* orthorhombic F₂Fe₂HO₃P [Pnma, No. 62]: r2SCAN+U E(VB) − E(VB−1) in the spin channel of the valence-band maximum 0.00 eV
* CaAg2Sn [Pmmn]: r2SCAN V_zz at the Sn nucleus -7.96 ×10²¹ V/m², electric field gradient asymmetry η at the tin nucleus 0.23
* orthorhombic intermetallic CaLaRhGa [Amm2, No. 38]: r2SCAN real part of the relative permittivity at 633 nm -2.2, ε″(633 nm) 21
* trigonal cadmium manganese telluride Cd₂MnTe₃ [P3m1, No. 156]: r2SCAN+rVV10 CBM effective mass 0.17 m0